DFT results

compound  symmetry  system  theory  remark  result
TiRh5  Cmmm  -  DFT-HSE06  without LO-TO splitting  highest zone-center phonon frequency 270 cm-1
GaCu2Mn  No. 123  -  SevenNet-0 (machine-learned potential)  not the ground state  bulk modulus 101 GPa
Ni2VSi2  No. 139  -  HSEsol  -  density of states within about 0.2 eV of the Fermi level 0.212 states/eV per atom; spin polarisation near the Fermi level -43.29 %; largest spin moment on one atom 1.229 μB
SnGaAlI6  No. 146  -0.5% uniaxial strain along [1-100]  rVV10  without LO-TO splitting  highest zone-center phonon frequency 348 cm-1
AlIn5N6  No. 146  -  r2SCAN+D3(BJ)  -  calculated smallest direct gap 0.633 eV
ZnCaSrTeO6  No. 8  -  DFT-HSE06  -  mean electron effective mass 0.38 m_e
AlCuPt2  No. 123  -  optPBE-vdW  -  formation energy -0.7 eV/atom
AlB4Sb5  No. 160  -  HISS  -  volume 20 Å³/atom
CuTa  No. 187  -  MACE-MPA-0 (machine-learned potential)  -  bulk modulus 135 GPa
Pb2Ge3C  No. 8  -  DFT-r2SCAN  -  volume 24 Å³/atom
CaGeAs2O8  C2/m  -  DFT-PBEsol  -  volume 12 Å³/atom
SnCdCs2Cl6  No. 225  -  MS2  doubtful: it includes the strain energy of another functional's geometry  formation energy -1.6 eV/atom